First-principles data

| formula | space group | case | theory | result |
|---|---|---|---|---|
| trigonal Mo2S3Se | P3m1 | Ni_{Mo} center, site 1b at 1/3 2/3 0.49 | r²SCAN+rVV10 with HSE06 band edges | no. of unpaired e⁻ (charge +1) 1; no. of unpaired e⁻ (charge 0) 2; no. of unpaired e⁻ (charge -1) 1 |
| FeB-type YCu | Pnma | (001) surface, ending in YCu over YCu | r2SCAN meta-GGA | perpendicular relaxation of the outermost yttrium atoms away from the slab's central plane -0.09 Å; perpendicular relaxation of the outermost copper atoms away from the slab's central plane -0.21 Å |